DFT results

## MgHf2Ni9 (P4/mmm), +2.4% biaxial strain in the (001) plane
DFT-PBEsol results
density of electronic states g(E) within roughly 0.4 eV on either side of the Fermi level: 0.912 states/eV per atom
electron spin polarization in an energy window around EF: -15.22 %
largest single-site spin moment (m_max): 0.295 Bohr magnetons
average of the two in-plane principal stresses (tension taken as positive): 5.258 GPa

## RuBi2O6 (C2/m), +1.6% biaxial strain in the (100) plane
WC results
density of electronic states g(E) within roughly 0.4 eV on either side of the Fermi level: 0.343 states/eV per atom